Calculations on a phosphorus-for-nitrogen substitution in aluminum nitride (charge +3, spin 1/2, about C1 symmetry, nucleus: P with 1 N at 1.78 Å and 4 Al at 2.22 to 2.51 Å, part of the defect and with the most spin) with r²SCAN on HSE06 geometries (remark: a lower, rearranged state exists) yield a Voronoi spin population of the atom of 0.503 electrons. Calculations on a nitrogen-for-oxygen substitution in zircon-type hafnium silicate (charge +2, spin 1/2, about C1 symmetry, nucleus: Hf with 8 O at 2.03 to 2.49 Å, 3.4 Å from the atom with the most spin) with r²SCAN on HSE06 geometries (remark: a lower, rearranged state exists) yield a Voronoi spin population of the atom of 0.005 electrons. With PBEsol on HSE06 geometries, we obtain for P on Si's site next to P on Si's site in alpha-quartz SiO2 in P3221 (charge +1, spin 1/2, about C1 symmetry, nucleus: P with 4 O at 1.56 to 1.93 Å, part of the defect and with the most spin) (remark: this charge is never the stable one) a Voronoi spin population of the atom of 0.508 electrons. With hybrid DFT (HSE06), we obtain for interstitial Zr in diamond cubic Si in Fd-3m (charge 0, spin 1, about C3v symmetry, nucleus: Si with 4 Si at 2.31 to 2.47 Å and 1 Zr at 2.53 Å, 2.53 Å from the atom with the most spin, mean of 3 alike) (remark: the ground state is unsure; not fully relaxed) a Voronoi spin population of the atom of 0.052 electrons, a PAW-sphere s spin population of the atom of 0.001 electrons, a local p-channel spin population (PAW-sphere projection) of -0.005 electrons and an integrated d spin density inside the atomic PAW sphere of 0.013 electrons. Calculations on a complex of a phosphorus-for-silicon substitution and a native carbon interstitial in 4H-silicon carbide (4H polytype, charge 0, spin 1/2, on the hexagonal site of Si, about Cs symmetry, nucleus: C with 1 P at 1.80 Å and 3 Si at 1.88 to 1.93 Å, 2.84 Å from the atom with the most spin, mean of 2 alike) with r²SCAN on HSE06 geometries yield a Voronoi spin population of the atom of 0.031 electrons. With hybrid DFT (HSE06), we obtain for a vacancy of Si next to interstitial H in zinc-blende SiGe in F-43m (an ordered alloy, charge -2, spin 1/2, about Cs symmetry, nucleus: Ge with 3 Si at 2.41 to 2.47 Å and 1 H at 2.69 Å, with the most spin, mean of 2 alike) a Voronoi spin population of the atom of 0.201 electrons, a PAW-sphere s spin population of the atom of 0.054 electrons and a local p-channel spin population (PAW-sphere projection) of 0.084 electrons. With r²SCAN on HSE06 geometries, we obtain for a substitutional nitrogen atom in cubic diamond (carbon) (charge 0, spin 1/2, about C3v symmetry, nucleus: C with 4 C at 1.53 to 1.54 Å, 3.73 Å from the atom with the most spin, mean of 3 alike) a Voronoi spin population of the atom of 0.010 electrons. Calculations on interstitial O next to interstitial O in β-Si3N4 in P63/m (charge -1, spin 1/2, about C1 symmetry, nucleus: Si with 1 O at 1.59 Å and 3 N at 1.69 to 1.71 Å, 1.71 Å from the atom with the most spin) with PBEsol on HSE06 geometries yield a Voronoi spin population of the atom of 0.003 electrons. Calculations on a tin-for-silicon substitution in disilicon dinitride oxide in Cmc21, No. 36 (charge -1, spin 1/2, about C1 symmetry, nucleus: Si with 1 O at 1.61 Å and 3 N at 1.66 to 1.75 Å, 3.07 Å from the atom with the most spin) with r²SCAN on HSE06 geometries (remark: this charge is never the stable one) yield a Voronoi spin population of the atom of 0.009 electrons. With r²SCAN on HSE06 geometries, we obtain for a vacancy of Ga in zinc-blende GaAs in F-43m (charge 0, spin 3/2, about C3v symmetry, nucleus: Ga with 4 As at 2.45 to 2.47 Å, 4.63 Å from the atom with the most spin, mean of 6 alike) a Voronoi spin population of the atom of 0.021 electrons. With r²SCAN on HSE06 geometries, we obtain for a complex of a tin-site vacancy and the hydrogen interstitial in rutile tin dioxide (charge -2, spin 1/2, about C1 symmetry, nucleus: Sn with 6 O at 1.94 to 2.13 Å, 2.1 Å from the atom with the most spin) a Voronoi spin population of the atom of -0.006 electrons. With PBEsol on HSE06 geometries, we obtain for La on Hf's site in monoclinic HfO2 in P21/c (charge +1, spin 1, about C1 symmetry, nucleus: Hf with 7 O at 2.04 to 2.18 Å, 2.04 Å from the atom with the most spin) (remark: a lower, rearranged state exists) a Voronoi spin population of the atom of -0.014 electrons. Calculations on an oxygen-site vacancy in m-zirconia (charge -1, spin 1/2, on the O site with 4 Zr at a mean 2.21 Å, about C1 symmetry, nucleus: Zr with 6 O at 2.10 to 2.29 Å, with the most spin) with hybrid DFT (HSE06) yield a Voronoi spin population of the atom of 0.295 electrons, a PAW-sphere s spin population of the atom of 0.018 electrons, a local p-channel spin population (PAW-sphere projection) of 0.001 electrons, an integrated d spin density inside the atomic PAW sphere of 0.182 electrons and a f-electron spin density integrated over the atomic PAW sphere of 0.001 electrons. Calculations on a complex of the fluorine interstitial and the fluorine interstitial in gallium nitride (charge -1, spin 1/2, about Cs symmetry, nucleus: F with 1 Ga at 1.92 Å, part of the defect, 2.28 Å from the atom with the most spin, mean of 2 alike) with r²SCAN on HSE06 geometries yield a Voronoi spin population of the atom of 0.037 electrons. With r²SCAN on HSE06 geometries, we obtain for a complex of a silicon-for-gallium substitution and a gallium-site vacancy in IGZO in P2/m, No. 10 (Ga and Zn ordered in rows, charge -1, spin 1/2, about C1 symmetry, nucleus: O with 2 Ga at 1.89 to 2.20 Å and 2 Zn at 1.98 to 1.99 Å, 2.55 Å from the atom with the most spin) (remark: this charge is never the stable one) a Voronoi spin population of the atom of 0.093 electrons. With DD-PBE0 on HSE06 geometries, we obtain for a complex of a zinc-for-indium substitution and the hydrogen interstitial in bixbyite indium oxide (charge +1, spin 1/2, on the In site with 6 O at a mean 2.19 Å, about C1 symmetry, nucleus: In with 6 O at 2.13 to 2.29 Å, 4.79 Å from the atom with the most spin) a Voronoi spin population of the atom of 0.000 electrons.